## monoclinic K4NaNb3O10 (Cm, monoclinic)
HSE06 results
calculated least direct gap: 4.79 eV

## orthorhombic Sr5Hg7Ti12O36 (Imm2, orthorhombic)
HSE06 results
calculated least direct gap: 3.40 eV

## cubic Lu2GeTe4 (Fd-3m, cubic)
HSE06 results
calculated least direct gap: 1.24 eV

## monoclinic SrTaF7 (P2_1/m, monoclinic)
HSE06 results
calculated least direct gap: 7.98 eV

## rhombohedral NaSnP (R3m, rhombohedral)
r2SCAN results
calculated least direct gap: 1.65 eV

## monoclinic CsGeICl2 (Cm, monoclinic)
r²SCAN+rVV10 results
calculated least direct gap: 1.05 eV

## rhombohedral RbAgF6 (R-3, rhombohedral)
HSE06 results
calculated least direct gap: 3.68 eV

## PbSnS2 (Pmc21)
HSE06 results
calculated least direct gap: 0.20 eV

## tetragonal Cs2PdCl4 (P4/mmm, tetragonal)
HSE06 results
calculated least direct gap: 3.36 eV

## K2S2O7 (C2)
HSE06 results
calculated least direct gap: 7.26 eV

## tetragonal Ba4As2O (I4mm, tetragonal)
HSE06 results
calculated least direct gap: 1.23 eV

## TlAlO2 (R32)
HSE06 results
calculated least direct gap: 3.76 eV